DFT results

Task: estimate the HSE06 ΔSCF on r²SCAN+rVV10 geometries result for a surface Hf atom (bonded to 6 O, and to N of the adsorbate; 1.7 Å below the adsorbate-free surface's top heavy atom; one of 2 alike) beside the adsorbed product of the step O-Hf(NMe2)3* → O-Hf(NMe2)(NMeCH2)* + HNMe2 (earlier: Hf(NMe2)4 binds at O-H and loses NMe2 as HNMe2) on hydroxylated monoclinic HfO$_2$($\bar{1}$11) surface (2.3 terminal OH/nm², 2.3 bridging OH/nm²) (areal coverage of 0.76 per square nanometer) (remark: its lab check passed, but had no case like this; its calibration, in a metal, may not carry over; the product may have lower forms; less sure for a transition metal in a compound).
Answer: binding energy E$_b$ of the hafnium 4f7/2 level with respect to the vacuum level of the surface without adsorbates (calibrated to one measured line) 21.21 eV

Q: What does HSE06 ΔSCF on r²SCAN+rVV10 geometries give for a Hf atom (bonded to 4 I, and to 2 O of the surface) of intact adsorbed HfI4 on OH-terminated amorphous SiO$_2$ (4.1 OH nm⁻²) (areal coverage of 0.69 per square nanometer) (remark: its lab check passed, but had no case like this; one small patch, and a learned potential made the glass; the surface is metastable, as it has a lower form; its calibration, in a metal, may not carry over; less sure for a transition metal in a compound)?
A: The binding energy E$_b$ of the hafnium 4f7/2 level with respect to the vacuum level of the surface without adsorbates (calibrated to one measured line) is 22.40 eV.

Task: estimate the PBEsol ΔSCF on r²SCAN+rVV10 geometries result for a Hf atom (in C6H18HfN3; bonded to 3 N, and to 2 O of the surface) of the adsorbed product of the step O-H* + Hf(NMe2)4 → O-Hf(NMe2)3* + HNMe2 on hydroxylated ($\bar{1}$11) face of monoclinic-phase ZrO$_2$ bearing 4.5 bridging OH groups per square nanometer (areal coverage of 0.75 per square nanometer) (remark: its lab check passed, but had no case like this; its calibration, in a metal, may not carry over; the product may have lower forms; less sure for a transition metal in a compound).
Answer: binding energy E$_b$ of the hafnium 4f7/2 level with respect to the vacuum level of the surface without adsorbates (calibrated to one measured line) 19.83 eV